Formula; System; Functional; Remark; Energy relative to the rutile phase [meV per formula unit]
anatase TiO2:B,F (1 B replacing Ti, 1 F replacing O, 16-formula-unit cell); stress-free, lowest-energy arrangement identified; HSE06 on r2SCAN+rVV10 geometries; "the same calculation in r2SCAN+rVV10 missed its lab check; the rutile cell can't hold a distortion that may lower it; these methods wrongly put other TiO2 phases below rutile"; -55.7
anatase TiO2 with 1 Ga for Ti and 1 P for Ti in 16 formula units; lowest arrangement found, stress-free; LDA; "the same calculation in r2SCAN+rVV10 missed its lab check; the rutile cell can't hold a distortion that may lower it; these methods wrongly put other TiO2 phases below rutile"; -31.6